First-principles data

crystal, space group, system, theory, remark, result
Sr2Ir2GaSn, P4mm, -, PET-OMAD-S (machine-learned potential), -, minimum optical phonon frequency ω_min at the Γ point (imaginary modes negative) 80.54 cm^-1
In₂Nb, No. 123, -, rVV10, -, formation enthalpy 0.05 eV/atom
VTl₃Se₄, No. 217, (111) in-plane biaxial strain of +4.5%, PBEsol, -, minimum optical phonon frequency ω_min at the Γ point (imaginary modes negative) 28.96 cm^-1; mean high-frequency relative permittivity 9.647; orientationally averaged refractive index in the long-wavelength limit 3.106
germanium carbide, No. 187, (0001) in-plane biaxial strain of -1%, CHGNet 0.3.0 (machine-learned potential), without LO-TO splitting, highest-frequency Γ mode without LO–TO splitting 897 cm^-1
AgZn2AlTe4, I-42m, -, PBEsol, -, bulk modulus B 50 GPa
TaAu₃S₃Te, No. 160, -, PET-MAD-S 1.6 (machine-learned potential), -, minimum optical phonon frequency ω_min at the Γ point (imaginary modes negative) 27.30 cm^-1
SnCdLi₂Se₂Te₂, No. 5, -, HSE06, -, computed minimum direct energy gap 1.862 eV
HfRhPtIn, I-4m2, -, r2SCAN+SOC, -, formation enthalpy -0.87 eV/atom